DFT results

| Crystal | Case | Theory | Remark | Substitution energy ΔE<sub>sub</sub> (S reservoir: H<sub>2</sub>S gas minus H<sub>2</sub>, W reservoir: solid W) [eV] | Energy change on moving the impurity to this site from an equivalent site 4.4 Å below the surface [eV] |
|---|---|---|---|---|---|
| one S atom in W(110) (substitutional site, top surface layer) | sulfur relaxes away from the ideal site | BEEF-vdW on rescaled rev-vdW-DF2 geometries | the same calculation in rev-vdW-DF2 missed its lab check on pure metals; metastable, as the impurity lies lower away from the site | -1.43 | -3.95 |